DFT results

Q: What does AM05 give for Pt at the Pd position (Pt_{Pd}) (8-fold site) in MgY2Pd3Al4 (space group P-4m2, No. 115) (substituted fraction x = 1/12)?
A: The electronic DOS in a window of about ±0.4 eV centered on the Fermi energy is 0.585 states/eV per atom.

Task: estimate the r²SCAN+rVV10 result for the neutral C interstitial (C_{i}) in K2NbRuO6 (space group Fm-3m, No. 225) (30-atom simulation cell, with respect to the elemental phases).
Answer: ΔEf 2.7 eV

Q: What does OFR2 give for a neutral Ir vacancy in K2IrO4 (space group C2/m) (28-atom cell)?
A: The electronic DOS in a window of about ±0.4 eV centered on the Fermi energy is 0.443 states/eV per atom, the spin polarization around the Fermi energy is 48.68 % and the total spin magnetic moment of the cell is 0.998 Bohr magnetons.

Q: What does r²SCAN+rVV10 give for a neutral Ni vacancy defect (Vac_{Ni}) in Ti3Pt2NiSi3 (space group P3m1, No. 156) (36-atom simulation cell, with respect to the elemental phases)?
A: The ΔEf is 2.6 eV.

Task: estimate the evGW0@r²SCAN result for Ga5AlP4Sb2 (space group Cm, No. 8).
Answer: calculated Eg 0.9 eV

Task: estimate the HSE06@PBE result for a neutral S vacancy defect (Vac_{S}) (site 1 of 2) in Cd3SSe2 (space group P3m1, No. 156) (36-atom supercell).
Answer: calculated widest band gap in the vicinity of the Fermi level 1.578 eV and calculated occupied-unoccupied gap 1.578 eV

Task: estimate the DFT-r2SCAN result for a neutral Zr-on-Te antisite defect (Zr_{Te}) in a sheet of zirconium monotelluride (Zr-rich environment, 36 atoms per supercell).
Answer: ΔEf 1.6 eV

Task: estimate the DFT-PBEsol result for VCo2B4 (space group Immm).
Answer: volume per atom 8 Å³ per atom

Task: estimate the DFT-r2SCAN result for the CoAsTe(001) surface (space group P213, No. 198) (5.9 Å thin film).
Answer: surface energy 0.8 J/m^2

Q: What does HSE06+D3(BJ) give for Te at the S position (Te_{S}) (site 2 of 3) in Ta2PdS6 (space group C2/m, No. 12) (substituted fraction x = 1/18)?
A: The substitution energy E_sub is 1.3 eV.

Task: estimate the DFT-r2SCAN result for the (010) surface of FeCo5Al6 (space group Cmmm) (12.0 Å film).
Answer: WF 4.8 eV

Q: What does DFT-HSE06 give for Al at the Hg position (Al_{Hg}) (site 2 of 4) in MgCd2Hg4Te7 (space group P1, No. 1) (substituted fraction x = 1/8)?
A: The calculated widest band gap in the vicinity of the Fermi level is 0.783 eV and the calculated occupied-unoccupied gap is 0.000 eV.

Task: estimate the DFT-PBEsol result for the VCoAs(001) surface (space group Pnma, No. 62) (10.3 Å thin film).
Answer: surface energy 2.3 J/m^2

Task: estimate the DFT-PBEsol result for Sr3Cu2Sn4 (space group C2/m, No. 12).
Answer: E_form -0.5 eV/atom

Q: What does DFT-HSE06 give for the potassium cyanide(001) surface (space group Pmmn, No. 59) (5.3 Å thin film)?
A: The average nearest-neighbour interatomic distance is 1.686 angstrom, the film thickness (nucleus to nucleus) is 3.328 angstrom and the minimum interatomic distance is 1.169 angstrom.

Task: estimate the DFT-PBEsol result for InGa4Al (space group C2/m, No. 12) (remark: without LO-TO splitting).
Answer: top zone-centre optical mode 237 cm-1

Q: What does DFT-PBEsol give for a neutral Sn vacancy (10-fold site) in BaSn4Sb2 (space group R-3m) (28-atom cell, from the pure elements) (remark: doubtful)?
A: The ΔEf is 0.1 eV.

Q: What does DFT-PBEsol give for PbAl2SnO6 (space group Amm2, No. 38)?
A: The electron band mass is 0.60 m_0.

Q: What does DFT-r2SCAN give for a neutral Ti-on-Hf antisite defect (Ti_{Hf}) in HfTi2N3 (space group P4/nmm, No. 129) (48-atom supercell)?
A: The mean outward NN displacement Δr around the defect is -0.021 angstrom and the maximum change in position of a host atom is 0.049 angstrom.

Task: estimate the DFT-PBEsol result for NiAsO4 (space group I41md, No. 109).
Answer: highest spin magnetic moment among all atomic sites 0.760 Bohr magnetons

Task: estimate the DFT-r2SCAN result for a neutral In vacancy defect (Vac_{In}) (5-fold site) in CaPd2In7 (space group I4/mmm, No. 139) (30-atom simulation cell, with respect to the elemental phases).
Answer: ΔEf 1.3 eV

Task: estimate the PBE0-1/3 result for Na substituting for Ba (site 2 of 2) in Ba2ZnO3 (space group C2/c) (1 in 8) (remark: doubtful: the run may have ended in a false, metastable or unconverged electronic or spin state).
Answer: calculated widest band gap in the vicinity of the Fermi level 3.721 eV and calculated occupied-unoccupied gap 0.000 eV

Q: What does DFT-PBEsol give for As substituting for Si (site 1 of 2) in CaLaAgSi3 (space group Fmmm) (1 in 12)?
A: The electronic DOS in a window of about ±0.4 eV centered on the Fermi energy is 0.372 states/eV per atom.

Q: What does DFT-r2SCAN give for Ti at the Sn position (Ti_{Sn}) in A15 niobium stannide (substituted fraction x = 1/8)?
A: The substitution energy E_sub is 0.4 eV.